bare Rh(111), W atom (in Cl5W; bonded to 5 Cl, and to 3 Rh of the surface) of reacted WCl6 (split into Cl5W (on Rh) and Cl (on Rh)), coverage 1.01 per nm²
functional: r²SCAN+rVV10
remark: other products may be lower
shortest W–Cl bond length: 2.34 angstrom
longest W–Cl bond length: 2.60 angstrom
shortest W–Rh bond length to the surface: 2.41 angstrom
maximum W–Rh bond distance to the substrate: 2.70 angstrom
vertical offset Δz from the highest non-H atom of the pre-adsorption surface: 2.1 angstrom